Calculated properties

According to r²SCAN, Gd-155 Mossbauer data on Gd3NCl6 (P-1, no. 2) has a mean IS (vs. SmPd3 source) of 0.58 mm/s.
At the r²SCAN level, the 155Gd Mössbauer spectrum of Gd3Tl5 (Cmcm) shows a mean IS (vs. SmPd3 source) of 0.57 mm/s.
According to r²SCAN, Gd-155 Mossbauer data on Gd5Sn3O (I4/mcm, no. 140) has a mean IS (vs. SmPd3 source) of 0.46 mm/s.
At the r2SCAN+rVV10 level, the 155Gd Mössbauer spectrum of Gd2H2ICl3 (P3m1) shows a mean IS (vs. SmPd3 source) of 0.62 mm/s.
At the r²SCAN level, Gd-155 Mossbauer data on Gd4MgRh (F-43m, no. 216) shows a mean IS (vs. SmPd3 source) of 0.08 mm/s.
At the r²SCAN level, Gd-155 Mossbauer data on Gd3Si2S8Cl (C2/c, no. 15) shows a mean IS (vs. SmPd3 source) of 0.62 mm/s.
At the r²SCAN level, Gd-155 Mossbauer data on GdPd3As2 (C2/m, no. 12) shows a mean IS (vs. SmPd3 source) of 0.64 mm/s.
At the r²SCAN level, Gd-155 Mossbauer data on Gd3Os2O10 (P-1, no. 2) shows a mean IS (vs. SmPd3 source) of 0.58 mm/s.
According to r²SCAN, Gd-155 Mossbauer data on Gd3NSe3 (Pnma, no. 62) has a mean IS (vs. SmPd3 source) of 0.51 mm/s.
According to r²SCAN, Gd-155 Mossbauer data on Gd3MoO7 (Pnma, no. 62) has a mean IS (vs. SmPd3 source) of 0.54 mm/s.
According to r²SCAN, Gd-155 Mossbauer data on Sm-type gadolinium has a mean IS (vs. SmPd3 source) of 0.06 mm/s.
At the r²SCAN level, the 155Gd Mössbauer spectrum of Gd3Al2 (P42/mnm) shows a mean IS (vs. SmPd3 source) of 0.32 mm/s.
According to r²SCAN, the 155Gd Mössbauer spectrum of GdPtGe2 (Immm) has a mean IS (vs. SmPd3 source) of 0.63 mm/s.
According to r²SCAN, Gd-155 Mossbauer data on GdFeSb3 (Pbcm, no. 57) has a mean IS (vs. SmPd3 source) of 0.63 mm/s.
At the r²SCAN level, the 155Gd Mössbauer spectrum of Gd3VO5(OH)3 (P21/m) shows a mean IS (vs. SmPd3 source) of 0.53 mm/s.
At the r²SCAN level, Gd-155 Mossbauer data on Gd4FeO4Se4 (C2/m, no. 12) shows a mean IS (vs. SmPd3 source) of 0.53 mm/s.